Simulation summary

compound	space group	theory	mean Bader charge (Na) [e]	mean Bader charge (Sr) [e]	mean Bader charge (Eu) [e]	mean Bader charge (Bi) [e]	mean Bader charge (Sb) [e]
orthorhombic Na3Sr2EuBiSb2	Amm2	r²SCAN+rVV10	0.77	1.38	1.26	-2.12	-2.10